DFT results

formula; symmetry; case; theory; remark; result
Ti₂In₂AgAl₃; Pmmm, #47; -; MACE-MPA-0 (machine-learned potential); -; energy of mixing from Ti2Ag3Al3 and Ti2In3Al3 in the Pmmm structure -43.44 meV/atom
ZrTi₄Fe₅; P4/mmm, #123; -; DFT (PBEsol); -; calculated band gap 0.00 eV
Cs₂WOBr₃Cl₂; Fmm2, #42; -; AM05; doubtful: the average over energy may be far from the value at the Fermi level itself, and can even change the other way; density of states within about 0.4 eV of the Fermi level 0.290 states/eV per atom
In₂AlAs₂Sb; I4̄m2, #119; sulfur-for-arsenic substitution (SAs), on 1 of 10 sublattice sites; HSE06 hybrid DFT; -; "calculated widest gap near the Fermi level 0.500 eV; calculated gap between filled and empty levels 0.000 eV"